DFT results

- Ti3RhC (Imma, orthorhombic): r²SCAN calculated bandgap 0.00 eV